First-principles data

Q: What does r2SCAN+rVV10 give for the band of the twist of CH2 bonded to C and Mo (mixed with the rock of CH3 bonded to C; one mode per cell) at the reacting site after the step O-MoCl4* + BEt3 → O-MoEtCl3* + BEt2Cl (earlier: MoCl5 binds at O-H and loses Cl as HCl) on α-cristobalite SiO2(101) with 4.9 single silanols per nm² (1.6 nm² cell) (remark: such values missed their lab check in r2SCAN+rVV10; the product may have lower forms)?
A: The harmonic wavenumber is 887 cm-1 and the harmonic wavenumber with D in place of H is 638 cm-1.